{"compound": "C4FeTm2", "space_group": "Ibam", "method": "DFT (r2SCAN)", "B0 [GPa]": 163}
{"compound": "AlAuTe", "space_group": "C2/m", "method": "r2SCAN+rVV10", "worst-axis ρ0λ [×10⁻¹⁶ Ω m²]": 144}
{"compound": "C12H18BaN8O10", "space_group": "C2", "method": "r2SCAN+rVV10", "valence-band separation Ev1 − Ev2 [eV]": 0.00}
{"compound": "K3Sm2AcSe6", "space_group": "C2/m", "method": "r2SCAN+rVV10", "formation energy from the elements [eV atom⁻¹]": -2.06}